With r²SCAN+U, we obtain for lukechangite Na<sub>3</sub>Ce<sub>2</sub>C<sub>4</sub>O<sub>12</sub>F a conduction-band effective mass parallel to the ab plane of 40 m0.
Calculations on ZnCdSeS (space group No. 156) with r2SCAN yield a conduction-band effective mass parallel to the ab plane of 0.16 m0 and an electron effective mass along c of 0.14 m0.
Calculations on C10H11N3O2S (space group Cc) with r²SCAN+rVV10 yield an electron m* at 9° relative to the c axis of 3.0 m0, a b-axis electron effective mass of 4.2 m0 and a CB effective mass m<sub>e</sub>* at 9° from the a* direction of 9.3 m0.
With r²SCAN+U, we obtain for CrIn<sub>3</sub>O<sub>6</sub> (space group No. 14) a b-axis electron effective mass of 0.26 m0, an electron m* at 16° relative to the c axis of 0.27 m0 and a CB effective mass m<sub>e</sub>* at 16° from the a* direction of 0.29 m0.
With r2SCAN, we obtain for Re<sub>2</sub>La<sub>3</sub>O<sub>9</sub> (space group No. 2) a m<sub>e</sub>* at 3° from a of 1.5 m0, an electron effective mass at 11° from the normal to the ac plane of 9.2 m0 and an electron effective mass m<sub>e</sub>* at 3° from the (001) normal of 25 m0.
With r²SCAN+rVV10, we obtain for PdGeS<sub>3</sub> (space group No. 36) an electron mass parallel to the a-axis of 0.64 m0, an electron effective mass along c of 3.2 m0 and a b-axis electron effective mass of 10 m0.
With r2SCAN, we obtain for ZnCaGe<sub>2</sub>N<sub>4</sub> (space group No. 82) a conduction-band effective mass parallel to the ab plane of 0.22 m0 and an electron effective mass along c of 0.21 m0.
Calculations on manganese fluorosilicate (space group No. 148) with r²SCAN+U yield a conduction-band effective mass parallel to the ab plane of 0.59 m0 and an electron effective mass along c of 0.61 m0.
With r²SCAN+rVV10, we obtain for Li2SrThSe4 (space group P2/m) an effective electron mass at 2° to the [101] direction of 0.50 m0, a b-axis electron effective mass of 0.54 m0 and an effective electron mass at 2° to the [10−1] direction of 2.6 m0.
With r²SCAN+U, we obtain for Ca4Zn3FeSi8O24 (space group P1) an effective electron mass at 21° to the [1−11] direction of 0.42 m0, an effective electron mass at 20° to the [111] direction of 0.43 m0 and a m<sub>e</sub>* at 28° from a of 0.45 m0.
With r2SCAN, we obtain for PaScPb<sub>2</sub>O<sub>6</sub> (space group No. 12) a CB effective mass m<sub>e</sub>* at 4° from the a* direction of 0.25 m0, a b-axis electron effective mass of 0.41 m0 and an electron m* at 4° relative to the c axis of 0.71 m0.
Calculations on KSb<sub>3</sub>O<sub>5</sub> (space group No. 14) with r2SCAN yield an effective electron mass at 8° to the [101] direction of 1.5 m0, a b-axis electron effective mass of 2.5 m0 and an effective mass of electrons in the [10−1] direction of 2.7 m0.
Calculations on MnV<sub>2</sub>O<sub>10</sub>P<sub>2</sub> (space group No. 14) with r²SCAN+U yield an electron effective mass along c of 4.1 m0.
With r²SCAN+rVV10, we obtain for AuAsSe<sub>4</sub> (space group No. 2) an electron m* at 19° relative to the c axis of 0.47 m0, an effective electron mass at 26° to the [1−11] direction of 0.74 m0 and an effective electron mass at 11° to the [110] direction of 1.0 m0.
Calculations on BaGa2Cl8 (space group P2/c) with r²SCAN+rVV10 yield an electron m* at 2° relative to the c axis of 0.46 m0, a b-axis electron effective mass of 0.65 m0 and a CB effective mass m<sub>e</sub>* at 2° from the a* direction of 1.2 m0.
Calculations on PbHF<sub>5</sub> (space group No. 15) with r²SCAN+rVV10 yield an electron m* at 14° relative to the c axis of 0.64 m0, a CB effective mass m<sub>e</sub>* at 14° from the a* direction of 0.69 m0 and a b-axis electron effective mass of 0.91 m0.
With r²SCAN+rVV10, we obtain for AlSCl (space group No. 29) an electron effective mass along c of 0.62 m0, an electron mass parallel to the a-axis of 1.5 m0 and a b-axis electron effective mass of 2.9 m0.
With r2SCAN, we obtain for CdYCaNaF<sub>8</sub> (space group No. 119) a conduction-band effective mass parallel to the ab plane of 0.62 m0 and an electron effective mass along c of 0.70 m0.
Calculations on arsenic pentafluoride (space group No. 194) with r²SCAN+rVV10 yield a conduction-band effective mass parallel to the ab plane of 0.84 m0 and an electron effective mass along c of 0.82 m0.
With r2SCAN, we obtain for Nd3CuSiS7 (space group P63) a conduction-band effective mass parallel to the ab plane of 1.0 m0 and an electron effective mass along c of 0.62 m0.
Calculations on NaCa3OsO6 (space group R-3c) with r2SCAN yield a conduction-band effective mass parallel to the ab plane of 6.5 m0 and an electron effective mass along c of 6.8 m0.
Calculations on W<sub>3</sub>Ce<sub>2</sub>O<sub>12</sub> (space group No. 15) with r²SCAN+U yield an electron m* at 6° relative to the c axis of 2.2 m0, a b-axis electron effective mass of 2.8 m0 and a CB effective mass m<sub>e</sub>* at 6° from the a* direction of 4.1 m0.
Calculations on Zn<sub>3</sub>AsI<sub>3</sub> (space group No. 6) with r²SCAN+rVV10 yield a b-axis electron effective mass of 0.16 m0, an electron effective mass m<sub>e</sub>* at 3° from the (001) normal of 0.17 m0 and a m<sub>e</sub>* at 3° from a of 0.23 m0.
With r²SCAN+rVV10, we obtain for C<sub>4</sub>H<sub>6</sub>O<sub>3</sub> (space group No. 14) an electron m* at 5° relative to the c axis of 1.4 m0, a b-axis electron effective mass of 5.0 m0 and a CB effective mass m<sub>e</sub>* at 5° from the a* direction of 6.1 m0.